Relaxed structures from a DFT study of an adlayer of CH2CHCH2 on Ir(100)

They can include metastable forms and reference structures, such as a clean host or a free molecule. Learned potentials proposed many of the starting structures, and made any amorphous part.

A slab (C21H35Ir80), relaxed in rev-vdW-DF2 with the first 48 atoms held:
136
Lattice="10.9144 0 0 0 10.9144 0 0 0 27.5" pbc="T T F"
Ir 0 0 6
Ir 2.729 0 6
Ir 5.457 0 6
Ir 8.186 0 6
Ir 0 2.729 6
Ir 2.729 2.729 6
Ir 5.457 2.729 6
Ir 8.186 2.729 6
Ir 0 5.457 6
Ir 2.729 5.457 6
Ir 5.457 5.457 6
Ir 8.186 5.457 6
Ir 0 8.186 6
Ir 2.729 8.186 6
Ir 5.457 8.186 6
Ir 8.186 8.186 6
Ir 1.364 1.364 7.929
Ir 4.093 1.364 7.929
Ir 6.822 1.364 7.929
Ir 9.55 1.364 7.929
Ir 1.364 4.093 7.929
Ir 4.093 4.093 7.929
Ir 6.822 4.093 7.929
Ir 9.55 4.093 7.929
Ir 1.364 6.822 7.929
Ir 4.093 6.822 7.929
Ir 6.822 6.822 7.929
Ir 9.55 6.822 7.929
Ir 1.364 9.55 7.929
Ir 4.093 9.55 7.929
Ir 6.822 9.55 7.929
Ir 9.55 9.55 7.929
Ir 0 0 9.859
Ir 2.729 0 9.859
Ir 5.457 0 9.859
Ir 8.186 0 9.859
Ir 0 2.729 9.859
Ir 2.729 2.729 9.859
Ir 5.457 2.729 9.859
Ir 8.186 2.729 9.859
Ir 0 5.457 9.859
Ir 2.729 5.457 9.859
Ir 5.457 5.457 9.859
Ir 8.186 5.457 9.859
Ir 0 8.186 9.859
Ir 2.729 8.186 9.859
Ir 5.457 8.186 9.859
Ir 8.186 8.186 9.859
Ir 1.356 1.372 11.833
Ir 4.08 1.358 11.794
Ir 6.85 1.359 11.829
Ir 1.372 4.087 11.834
Ir 4.084 4.109 11.815
Ir 6.818 4.091 11.8
Ir 9.557 4.083 11.815
Ir 1.36 6.811 11.825
Ir 4.089 6.803 11.81
Ir 6.814 6.833 11.819
Ir 9.537 6.844 11.84
Ir 1.338 9.548 11.828
Ir 4.106 9.556 11.791
Ir 6.836 9.554 11.842
Ir 9.552 1.355 11.867
Ir 9.553 9.549 11.865
Ir 5.428 2.724 13.607
Ir 10.905 5.464 13.604
Ir 2.747 8.174 13.601
Ir 0.049 0.021 13.703
Ir 5.449 0.051 13.66
Ir 2.763 2.697 13.663
Ir 8.151 2.769 13.693
Ir 5.474 5.45 13.671
Ir 8.163 5.437 13.65
Ir 2.741 5.45 13.729
Ir 0.013 8.149 13.737
Ir 8.16 8.144 13.716
Ir 5.406 8.208 13.657
Ir 2.746 10.854 13.659
Ir 8.23 0.009 13.754
Ir 0.003 2.805 13.774
C 5.424 0.866 15.648
C 4.87 2.233 15.61
C 3.285 8.597 15.605
C 2.779 9.975 15.636
C 0.392 0.633 15.727
C 3.413 2.451 15.664
C 7.907 3.473 15.707
C 7.548 4.909 15.655
C 6.117 5.28 15.681
C 4.733 8.374 15.664
C 7.57 9.57 15.73
H 6.523 9.815 15.711
C 10.516 1.841 15.783
C 2.342 5.554 15.847
H 1.806 6.502 15.819
C 7.884 8.174 15.815
H 1.435 0.878 15.881
H 9.456 1.741 15.944
C 0.216 3.11 15.902
C 0.05 8.079 15.866
C 8.436 10.684 15.877
H 6.458 0.929 15.976
H 1.588 4.789 16.003
H 9.956 6.111 16.017
H 1.752 9.948 15.971
H 3.198 3.411 16.132
H 4.958 7.406 16.102
H 7.032 7.564 16.104
H 10.28 8.894 16.129
H 2.867 1.653 16.18
H 7.167 2.828 16.198
H 5.421 2.938 16.241
H 1.255 3.111 16.212
H 8.857 3.365 16.224
H 5.449 4.577 16.185
H 5.992 6.248 16.163
H 2.712 7.901 16.226
H 1.026 8.391 16.246
H 9.435 10.452 16.216
H 4.887 0.162 16.295
H 10.552 3.963 16.26
H 8.179 5.55 16.288
H 5.24 9.148 16.25
H 3.342 10.669 16.27
H 8.013 0.633 16.397
H 8.78 7.887 16.354
H 0.099 10.74 16.407
C 10.557 6.828 16.589
C 3.253 5.574 17.007
H 4.007 6.358 17.059
C 10.869 6.549 17.861
C 3.14 4.783 18.089
H 2.388 3.992 18.158
H 10.528 5.629 18.342
H 0.574 7.218 18.464
H 3.792 4.917 18.954

A slab (C21H35Ir80), relaxed in rev-vdW-DF2 with the first 48 atoms held:
136
Lattice="10.9144 0 0 0 10.9144 0 0 0 27.5" pbc="T T F"
Ir 0 0 6
Ir 2.729 0 6
Ir 5.457 0 6
Ir 8.186 0 6
Ir 0 2.729 6
Ir 2.729 2.729 6
Ir 5.457 2.729 6
Ir 8.186 2.729 6
Ir 0 5.457 6
Ir 2.729 5.457 6
Ir 5.457 5.457 6
Ir 8.186 5.457 6
Ir 0 8.186 6
Ir 2.729 8.186 6
Ir 5.457 8.186 6
Ir 8.186 8.186 6
Ir 1.364 1.364 7.929
Ir 4.093 1.364 7.929
Ir 6.822 1.364 7.929
Ir 9.55 1.364 7.929
Ir 1.364 4.093 7.929
Ir 4.093 4.093 7.929
Ir 6.822 4.093 7.929
Ir 9.55 4.093 7.929
Ir 1.364 6.822 7.929
Ir 4.093 6.822 7.929
Ir 6.822 6.822 7.929
Ir 9.55 6.822 7.929
Ir 1.364 9.55 7.929
Ir 4.093 9.55 7.929
Ir 6.822 9.55 7.929
Ir 9.55 9.55 7.929
Ir 0 0 9.859
Ir 2.729 0 9.859
Ir 5.457 0 9.859
Ir 8.186 0 9.859
Ir 0 2.729 9.859
Ir 2.729 2.729 9.859
Ir 5.457 2.729 9.859
Ir 8.186 2.729 9.859
Ir 0 5.457 9.859
Ir 2.729 5.457 9.859
Ir 5.457 5.457 9.859
Ir 8.186 5.457 9.859
Ir 0 8.186 9.859
Ir 2.729 8.186 9.859
Ir 5.457 8.186 9.859
Ir 8.186 8.186 9.859
Ir 1.386 1.377 11.817
Ir 4.093 1.357 11.793
Ir 6.845 1.379 11.79
Ir 9.573 1.4 11.781
Ir 1.376 4.104 11.838
Ir 4.087 4.1 11.831
Ir 6.83 4.088 11.811
Ir 9.554 4.101 11.846
Ir 4.079 6.808 11.82
Ir 6.819 6.821 11.842
Ir 1.335 9.536 11.818
Ir 6.814 9.521 11.822
Ir 9.533 9.532 11.827
Ir 4.1 9.553 11.789
Ir 1.337 6.819 11.86
Ir 9.533 6.84 11.876
Ir 5.478 0.022 13.635
Ir 8.201 0.057 13.619
Ir 10.893 0.052 13.616
Ir 5.477 2.693 13.618
Ir 2.724 8.219 13.611
Ir 0.079 2.739 13.67
Ir 2.803 2.682 13.697
Ir 2.754 5.429 13.728
Ir 5.472 5.429 13.677
Ir 8.144 5.421 13.668
Ir 10.868 5.443 13.718
Ir 5.379 8.202 13.676
Ir 2.724 10.88 13.657
Ir 8.108 8.166 13.816
Ir 10.876 8.226 13.768
Ir 8.252 2.712 13.918
H 7.961 9.67 14.709
C 8.803 1.174 15.224
C 10.234 0.904 15.504
C 5.071 2.048 15.619
H 1.273 7.105 15.597
C 3.162 8.777 15.621
C 5.585 0.664 15.651
C 0.166 2.103 15.681
C 3.623 2.362 15.679
C 7.512 4.981 15.692
C 6.04 5.209 15.708
C 1.285 6.033 15.675
C 4.6 8.407 15.654
C 2.786 10.212 15.674
C 8.021 3.606 15.846
C 0.006 5.413 15.825
C 2.568 5.427 15.844
H 0.561 9.584 15.83
H 6.624 0.642 15.972
C 7.792 7.997 15.979
C 10.767 8.771 15.953
H 9.774 9.196 15.988
H 8.179 1.115 16.131
H 1.168 1.869 16.05
H 6.956 7.323 16.139
H 4.725 7.428 16.126
H 5.259 9.131 16.135
H 1.812 10.4 16.137
H 2.995 1.618 16.176
H 5.669 2.73 16.231
H 3.519 3.315 16.191
H 5.449 4.408 16.162
H 5.77 6.139 16.214
H 10.135 6.064 16.208
H 8.727 7.469 16.2
H 2.55 8.121 16.245
H 3.503 10.827 16.211
H 10.374 0.126 16.273
H 10.615 2.854 16.329
H 9.009 3.609 16.317
H 0.008 4.424 16.272
H 2.518 4.443 16.3
H 8.084 5.712 16.275
H 3.348 6.064 16.274
H 5.046 10.874 16.288
H 7.368 2.941 16.428
H 8.307 10.009 16.793
C 7.639 9.15 16.907
C 0.196 8.119 17.241
H 1.263 7.992 17.45
C 6.795 9.176 17.95
H 9.22 7.903 18.247
H 6.114 8.348 18.165
C 10.302 7.795 18.268
H 6.773 10.024 18.637
H 10.738 7.431 19.2

A slab (C21H35Ir80), relaxed in rev-vdW-DF2 with the first 48 atoms held:
136
Lattice="10.9144 0 0 0 10.9144 0 0 0 27.5" pbc="T T F"
Ir 0 0 6
Ir 2.729 0 6
Ir 5.457 0 6
Ir 8.186 0 6
Ir 0 2.729 6
Ir 2.729 2.729 6
Ir 5.457 2.729 6
Ir 8.186 2.729 6
Ir 0 5.457 6
Ir 2.729 5.457 6
Ir 5.457 5.457 6
Ir 8.186 5.457 6
Ir 0 8.186 6
Ir 2.729 8.186 6
Ir 5.457 8.186 6
Ir 8.186 8.186 6
Ir 1.364 1.364 7.929
Ir 4.093 1.364 7.929
Ir 6.822 1.364 7.929
Ir 9.55 1.364 7.929
Ir 1.364 4.093 7.929
Ir 4.093 4.093 7.929
Ir 6.822 4.093 7.929
Ir 9.55 4.093 7.929
Ir 1.364 6.822 7.929
Ir 4.093 6.822 7.929
Ir 6.822 6.822 7.929
Ir 9.55 6.822 7.929
Ir 1.364 9.55 7.929
Ir 4.093 9.55 7.929
Ir 6.822 9.55 7.929
Ir 9.55 9.55 7.929
Ir 0 0 9.859
Ir 2.729 0 9.859
Ir 5.457 0 9.859
Ir 8.186 0 9.859
Ir 0 2.729 9.859
Ir 2.729 2.729 9.859
Ir 5.457 2.729 9.859
Ir 8.186 2.729 9.859
Ir 0 5.457 9.859
Ir 2.729 5.457 9.859
Ir 5.457 5.457 9.859
Ir 8.186 5.457 9.859
Ir 0 8.186 9.859
Ir 2.729 8.186 9.859
Ir 5.457 8.186 9.859
Ir 8.186 8.186 9.859
Ir 6.835 1.349 11.821
Ir 1.346 1.388 11.809
Ir 4.092 1.359 11.776
Ir 9.539 1.365 11.839
Ir 4.077 4.123 11.825
Ir 6.813 4.092 11.802
Ir 9.565 4.08 11.831
Ir 1.386 6.815 11.822
Ir 6.809 6.829 11.837
Ir 9.55 6.806 11.816
Ir 4.114 9.527 11.832
Ir 6.82 9.526 11.84
Ir 1.359 9.567 11.794
Ir 9.539 9.561 11.805
Ir 1.36 4.097 11.86
Ir 4.09 6.835 11.868
Ir 2.732 0 13.564
Ir 5.411 2.704 13.63
Ir 0.002 8.189 13.557
Ir 5.443 0.032 13.67
Ir 2.748 2.685 13.654
Ir 8.14 2.732 13.669
Ir 0.007 2.752 13.734
Ir 5.491 5.439 13.684
Ir 8.166 5.395 13.663
Ir 10.904 5.5 13.704
Ir 8.209 8.115 13.732
Ir 2.694 8.252 13.716
Ir 0.02 10.903 13.69
Ir 8.167 10.875 13.688
Ir 2.785 5.483 13.761
Ir 5.471 8.202 13.769
H 0.951 8.995 15.511
C 4.778 2.132 15.618
C 5.319 0.757 15.679
C 10.403 1.398 15.711
C 3.308 2.287 15.656
C 7.839 3.276 15.697
C 7.562 4.733 15.654
C 6.155 5.203 15.689
C 1.945 8.56 15.728
C 8.865 8.944 15.701
C 8.114 10.194 15.717
C 0.235 0.181 15.79
H 9.326 1.364 15.768
H 1.468 4.108 15.807
C 1.54 5.176 15.755
C 0.237 5.819 15.79
C 8.338 7.642 15.829
H 9.948 8.998 15.775
C 0.127 2.653 15.855
C 2.89 5.618 15.886
C 5.062 8.321 15.922
H 4.438 9.213 15.851
H 7.066 10.001 15.906
H 2.798 1.383 16.018
H 4.411 7.453 15.984
H 1.273 0.324 16.085
H 6.334 0.769 16.085
H 7.054 2.659 16.144
H 6.071 6.193 16.134
H 0.178 6.862 16.102
H 9.069 6.877 16.061
H 1.753 7.576 16.142
H 8.765 3.085 16.241
H 5.463 4.526 16.204
H 7.35 7.48 16.232
H 4.695 0.062 16.258
H 1.125 2.563 16.277
H 5.295 2.844 16.272
H 3.002 3.139 16.275
H 10.451 3.453 16.299
H 3.582 4.858 16.252
H 10.388 5.222 16.302
H 8.24 5.302 16.303
H 3.121 6.598 16.284
H 8.501 0.038 16.41
H 10.684 10.311 16.386
H 2.901 10.375 16.577
C 2.546 9.368 16.815
C 5.79 8.42 17.205
H 6.362 9.327 17.419
H 5.068 6.629 18.121
C 2.594 8.971 18.097
C 5.653 7.547 18.221
H 2.253 7.977 18.4
H 2.984 9.62 18.882
H 6.115 7.735 19.191

A slab (C21H35Ir80), relaxed in rev-vdW-DF2 with the first 48 atoms held:
136
Lattice="10.9144 0 0 0 10.9144 0 0 0 27.5" pbc="T T F"
Ir 0 0 6
Ir 2.729 0 6
Ir 5.457 0 6
Ir 8.186 0 6
Ir 0 2.729 6
Ir 2.729 2.729 6
Ir 5.457 2.729 6
Ir 8.186 2.729 6
Ir 0 5.457 6
Ir 2.729 5.457 6
Ir 5.457 5.457 6
Ir 8.186 5.457 6
Ir 0 8.186 6
Ir 2.729 8.186 6
Ir 5.457 8.186 6
Ir 8.186 8.186 6
Ir 1.364 1.364 7.929
Ir 4.093 1.364 7.929
Ir 6.822 1.364 7.929
Ir 9.55 1.364 7.929
Ir 1.364 4.093 7.929
Ir 4.093 4.093 7.929
Ir 6.822 4.093 7.929
Ir 9.55 4.093 7.929
Ir 1.364 6.822 7.929
Ir 4.093 6.822 7.929
Ir 6.822 6.822 7.929
Ir 9.55 6.822 7.929
Ir 1.364 9.55 7.929
Ir 4.093 9.55 7.929
Ir 6.822 9.55 7.929
Ir 9.55 9.55 7.929
Ir 0 0 9.859
Ir 2.729 0 9.859
Ir 5.457 0 9.859
Ir 8.186 0 9.859
Ir 0 2.729 9.859
Ir 2.729 2.729 9.859
Ir 5.457 2.729 9.859
Ir 8.186 2.729 9.859
Ir 0 5.457 9.859
Ir 2.729 5.457 9.859
Ir 5.457 5.457 9.859
Ir 8.186 5.457 9.859
Ir 0 8.186 9.859
Ir 2.729 8.186 9.859
Ir 5.457 8.186 9.859
Ir 8.186 8.186 9.859
Ir 1.377 1.37 11.812
Ir 4.089 1.361 11.793
Ir 6.829 1.389 11.794
Ir 9.562 1.392 11.784
Ir 1.376 4.102 11.838
Ir 4.089 4.105 11.826
Ir 6.828 4.092 11.813
Ir 9.556 4.095 11.846
Ir 4.09 6.813 11.816
Ir 6.828 6.826 11.842
Ir 1.337 9.532 11.819
Ir 6.814 9.531 11.827
Ir 9.537 9.522 11.827
Ir 4.107 9.56 11.793
Ir 1.342 6.815 11.856
Ir 9.546 6.829 11.874
Ir 10.889 0.043 13.619
Ir 8.195 0.053 13.609
Ir 5.442 2.716 13.628
Ir 2.736 8.216 13.602
Ir 5.471 0.045 13.657
Ir 0.063 2.726 13.671
Ir 2.77 2.687 13.673
Ir 2.78 5.447 13.727
Ir 5.484 5.443 13.678
Ir 8.159 5.419 13.667
Ir 10.895 5.424 13.713
Ir 5.398 8.217 13.68
Ir 2.723 10.875 13.656
Ir 8.141 8.155 13.802
Ir 10.9 8.209 13.778
Ir 8.232 2.708 13.922
H 8.468 9.63 14.663
C 8.755 1.154 15.226
C 10.179 0.866 15.507
C 5.512 0.843 15.65
C 4.861 2.174 15.629
H 1.332 7.059 15.622
C 3.201 8.739 15.607
C 0.097 2.067 15.686
C 3.386 2.294 15.676
C 7.539 4.991 15.692
C 6.08 5.274 15.706
C 1.448 5.991 15.686
C 4.654 8.443 15.667
C 2.801 10.161 15.666
C 0.209 5.28 15.808
C 2.791 5.535 15.846
H 0.487 9.624 15.849
C 7.97 3.59 15.851
H 6.548 0.963 15.956
H 6.902 7.44 16.013
C 7.808 8.037 15.957
C 10.823 8.717 15.978
H 8.135 1.072 16.132
H 2.868 1.416 16.051
H 1.092 1.856 16.081
H 9.783 9 16.07
H 1.824 10.337 16.127
H 0.287 4.278 16.212
H 5.465 4.504 16.178
H 10.31 5.863 16.244
H 5.846 6.217 16.204
H 3.5 6.291 16.181
H 4.834 7.491 16.172
H 2.606 8.065 16.225
H 5.241 9.215 16.167
H 6.866 9.969 16.237
H 3.523 10.762 16.213
H 5.051 0.105 16.319
H 10.295 0.082 16.273
H 10.513 2.818 16.31
H 5.372 2.902 16.268
H 3.056 3.136 16.282
H 2.951 4.587 16.345
H 8.144 5.699 16.271
H 7.253 2.956 16.393
H 8.938 3.535 16.363
H 8.645 7.459 16.352
C 7.58 9.297 16.705
C 0.383 8.096 17.241
H 1.407 8.356 17.531
C 8.115 9.685 17.872
H 9.599 7.035 18.037
C 10.629 7.371 18.158
H 7.804 10.63 18.326
H 8.86 9.103 18.414
H 0.204 7.085 19.091

A slab (C24H40Ir80), relaxed in rev-vdW-DF2 with the first 48 atoms held:
144
Lattice="10.9144 0 0 0 10.9144 0 0 0 27.5" pbc="T T F"
Ir 0 0 6
Ir 2.729 0 6
Ir 5.457 0 6
Ir 8.186 0 6
Ir 0 2.729 6
Ir 2.729 2.729 6
Ir 5.457 2.729 6
Ir 8.186 2.729 6
Ir 0 5.457 6
Ir 2.729 5.457 6
Ir 5.457 5.457 6
Ir 8.186 5.457 6
Ir 0 8.186 6
Ir 2.729 8.186 6
Ir 5.457 8.186 6
Ir 8.186 8.186 6
Ir 1.364 1.364 7.929
Ir 4.093 1.364 7.929
Ir 6.822 1.364 7.929
Ir 9.55 1.364 7.929
Ir 1.364 4.093 7.929
Ir 4.093 4.093 7.929
Ir 6.822 4.093 7.929
Ir 9.55 4.093 7.929
Ir 1.364 6.822 7.929
Ir 4.093 6.822 7.929
Ir 6.822 6.822 7.929
Ir 9.55 6.822 7.929
Ir 1.364 9.55 7.929
Ir 4.093 9.55 7.929
Ir 6.822 9.55 7.929
Ir 9.55 9.55 7.929
Ir 0 0 9.859
Ir 2.729 0 9.859
Ir 5.457 0 9.859
Ir 8.186 0 9.859
Ir 0 2.729 9.859
Ir 2.729 2.729 9.859
Ir 5.457 2.729 9.859
Ir 8.186 2.729 9.859
Ir 0 5.457 9.859
Ir 2.729 5.457 9.859
Ir 5.457 5.457 9.859
Ir 8.186 5.457 9.859
Ir 0 8.186 9.859
Ir 2.729 8.186 9.859
Ir 5.457 8.186 9.859
Ir 8.186 8.186 9.859
Ir 1.375 1.346 11.807
Ir 4.09 1.372 11.818
Ir 6.816 1.38 11.81
Ir 9.564 1.355 11.8
Ir 1.374 4.09 11.777
Ir 4.126 4.095 11.848
Ir 9.526 4.085 11.829
Ir 1.373 6.838 11.799
Ir 4.101 6.816 11.821
Ir 1.343 9.548 11.816
Ir 6.83 9.546 11.813
Ir 4.077 9.551 11.793
Ir 6.811 4.092 11.883
Ir 6.825 6.813 11.868
Ir 9.523 6.831 11.856
Ir 9.551 9.514 11.852
Ir 5.444 0.001 13.648
Ir 8.19 0.018 13.616
Ir 2.709 2.766 13.639
Ir 0.015 5.45 13.556
Ir 2.712 8.149 13.625
Ir 5.466 8.181 13.636
Ir 2.686 0.054 13.71
Ir 0.042 2.739 13.653
Ir 5.44 2.665 13.741
Ir 8.221 2.676 13.677
Ir 2.699 5.45 13.672
Ir 5.454 5.507 13.742
Ir 0.055 8.156 13.738
Ir 10.879 10.904 13.68
Ir 8.209 5.415 13.761
Ir 8.162 8.203 13.773
C 4.879 9.752 15.299
H 5.24 8.646 15.444
C 3.409 9.775 15.432
C 8.742 0.545 15.606
C 2.123 3.376 15.623
H 9.481 4.216 15.642
C 8.575 2.006 15.675
C 0.719 2.934 15.665
C 2.324 4.844 15.68
H 2.903 8.833 15.723
C 10.11 10.906 15.671
C 2.707 0.054 15.81
C 8.873 5.1 15.82
H 0.097 6.67 15.849
C 5.394 2.657 15.886
C 5.398 5.75 15.85
H 6.962 7.406 15.907
C 0.206 7.763 15.877
C 7.861 8.025 15.932
H 6.221 3.371 15.974
H 9.56 5.929 16.002
H 10.085 9.876 16.015
H 0.634 1.946 16.117
H 9.434 2.506 16.12
H 4.939 4.795 16.116
H 1.43 5.364 16.056
H 3.707 7.106 16.093
H 5.403 10.211 16.145
H 3.302 0.88 16.191
H 7.68 2.298 16.218
H 4.478 3.176 16.178
H 0.079 3.65 16.205
H 6.426 5.711 16.219
H 8.687 7.372 16.201
H 10.181 8.203 16.207
H 8.008 10.887 16.18
H 10.797 0.565 16.306
H 2.787 2.787 16.269
H 3.18 5.134 16.289
H 1.736 10.834 16.285
H 6.461 0.88 16.636
C 4.648 6.813 16.561
C 5.621 1.546 16.833
H 2.088 7.335 16.903
C 1.249 8.035 16.881
C 7.674 9.005 17.017
H 6.752 9.59 17.013
H 7.412 4.037 17.117
C 8.12 4.866 17.074
C 4.995 7.358 17.737
C 1.188 8.945 17.87
C 4.933 1.362 17.972
H 0.367 9.659 17.96
C 8.446 9.122 18.111
C 8.366 5.509 18.227
H 5.924 7.094 18.244
H 4.353 8.1 18.221
H 9.357 8.539 18.248
H 4.095 2.006 18.252
H 9.088 6.325 18.291
H 1.973 9.001 18.627
H 5.192 0.561 18.668
H 8.176 9.807 18.918
H 7.864 5.219 19.152

A slab (C24H40Ir80), relaxed in rev-vdW-DF2 with the first 48 atoms held:
144
Lattice="10.9144 0 0 0 10.9144 0 0 0 27.5" pbc="T T F"
Ir 0 0 6
Ir 2.729 0 6
Ir 5.457 0 6
Ir 8.186 0 6
Ir 0 2.729 6
Ir 2.729 2.729 6
Ir 5.457 2.729 6
Ir 8.186 2.729 6
Ir 0 5.457 6
Ir 2.729 5.457 6
Ir 5.457 5.457 6
Ir 8.186 5.457 6
Ir 0 8.186 6
Ir 2.729 8.186 6
Ir 5.457 8.186 6
Ir 8.186 8.186 6
Ir 1.364 1.364 7.929
Ir 4.093 1.364 7.929
Ir 6.822 1.364 7.929
Ir 9.55 1.364 7.929
Ir 1.364 4.093 7.929
Ir 4.093 4.093 7.929
Ir 6.822 4.093 7.929
Ir 9.55 4.093 7.929
Ir 1.364 6.822 7.929
Ir 4.093 6.822 7.929
Ir 6.822 6.822 7.929
Ir 9.55 6.822 7.929
Ir 1.364 9.55 7.929
Ir 4.093 9.55 7.929
Ir 6.822 9.55 7.929
Ir 9.55 9.55 7.929
Ir 0 0 9.859
Ir 2.729 0 9.859
Ir 5.457 0 9.859
Ir 8.186 0 9.859
Ir 0 2.729 9.859
Ir 2.729 2.729 9.859
Ir 5.457 2.729 9.859
Ir 8.186 2.729 9.859
Ir 0 5.457 9.859
Ir 2.729 5.457 9.859
Ir 5.457 5.457 9.859
Ir 8.186 5.457 9.859
Ir 0 8.186 9.859
Ir 2.729 8.186 9.859
Ir 5.457 8.186 9.859
Ir 8.186 8.186 9.859
Ir 1.373 1.34 11.81
Ir 4.091 1.368 11.819
Ir 6.812 1.387 11.809
Ir 9.56 1.362 11.794
Ir 1.372 4.089 11.779
Ir 4.131 4.093 11.844
Ir 9.532 4.096 11.831
Ir 1.373 6.83 11.795
Ir 4.109 6.817 11.816
Ir 1.339 9.547 11.821
Ir 6.826 9.55 11.813
Ir 4.076 9.552 11.794
Ir 6.817 4.099 11.883
Ir 6.83 6.818 11.87
Ir 9.529 6.833 11.861
Ir 9.55 9.515 11.855
Ir 8.179 0.033 13.606
Ir 2.712 2.754 13.626
Ir 0.027 5.46 13.577
Ir 2.719 8.145 13.611
Ir 5.466 8.184 13.639
Ir 2.676 0.035 13.723
Ir 5.436 0.002 13.652
Ir 10.861 -0.001 13.677
Ir 0.041 2.737 13.653
Ir 5.443 2.67 13.746
Ir 8.219 2.696 13.669
Ir 2.711 5.439 13.655
Ir 5.462 5.509 13.738
Ir 0.056 8.137 13.749
Ir 8.224 5.434 13.769
Ir 8.162 8.213 13.778
C 4.871 9.765 15.317
H 5.26 8.672 15.461
C 3.401 9.764 15.478
C 10.021 0.023 15.649
C 8.677 0.619 15.591
C 2.139 3.31 15.614
C 2.316 4.776 15.639
C 8.54 2.077 15.672
C 0.735 2.864 15.665
H 9.636 4.362 15.654
C 2.702 0.056 15.828
C 8.998 5.229 15.827
C 5.405 5.746 15.841
H 2.922 8.822 15.793
C 5.394 2.691 15.896
H 1.387 5.277 15.937
C 0.38 8.198 15.902
H 0.852 9.186 15.946
H 6.213 3.411 16.006
H 9.654 6.094 15.978
H 3.756 7.131 16.023
H 7.083 7.366 15.959
C 7.909 8.083 15.95
H 9.925 9.909 15.969
H 7.924 0.054 16.149
H 0.654 1.866 16.092
H 9.402 2.571 16.12
H 4.904 4.809 16.091
H 5.402 10.254 16.143
H 3.309 0.883 16.186
H 7.639 2.37 16.2
H 4.47 3.206 16.169
H 0.105 3.566 16.233
H 6.424 5.664 16.227
H 8.815 7.533 16.192
H 10.724 0.543 16.315
H 2.81 2.736 16.265
H 3.129 5.116 16.284
H 10.275 8.294 16.277
H 1.735 10.872 16.325
C 4.665 6.82 16.538
H 2.189 7.189 16.618
H 6.447 0.919 16.694
C 1.126 7.315 16.811
C 5.602 1.588 16.86
C 8.205 4.939 17.038
C 7.647 9.052 17.031
H 7.719 3.963 17.07
H 6.644 9.479 17.083
C 4.953 7.352 17.735
C 0.653 6.743 17.93
C 4.891 1.417 17.987
C 8.458 9.325 18.07
H 4.048 2.065 18.244
C 8.101 5.673 18.16
H 10.521 6.803 18.226
H 4.289 8.093 18.19
H 9.471 8.924 18.154
H 8.519 6.673 18.266
H 5.848 7.073 18.294
H 1.317 6.178 18.588
H 5.136 0.624 18.697
H 8.127 9.982 18.877
H 7.55 5.282 19.018
